First-principles data

TiGeSi in Fdd2 by r2SCAN meta-GGA -> magnetization M 0.00 μB/atom
Ti2ReHg in P4/mmm by r2SCAN+rVV10 -> magnetization M 0.00 μB/atom